| Compound | Space group | Theory | Remark | in-plane ρλ product [10⁻¹⁶ Ω m²] | out-of-plane (c-axis) ρλ product [10⁻¹⁶ Ω m²] |
|---|---|---|---|---|---|
| Ga2ZrSi | P4/mmm, tetragonal | DFT (r2SCAN) | doubtful: it relaxed to a cell whose proportions differ from the given one's by over 8% | 8.208 | 10.49 |